MACE-MPA-0 (machine-learned potential) gives monoclinic Ge1 Si1 W1 [Cm, monoclinic] a Hill shear modulus of 159.6 GPa, a Young's modulus (Voigt–Reuss–Hill average) of 388.6 GPa, a Voigt-Reuss-Hill Poisson ratio ν_VRH of 0.218, a longitudinal sound speed in the polycrystalline material of 6.358 km/s, a transverse elastic wave velocity in the polycrystal of 3.820 km/s and a θD from the mean sound velocity of 517.1 K.
DFT (PBEsol) predicts that the orthorhombic Mo1 W1(1 0 0) surface [Cmmm, orthorhombic] (slab thickness = 11.1 Å) has a DOS near EF (about ±0.2 eV) of 0.898 states/eV per atom.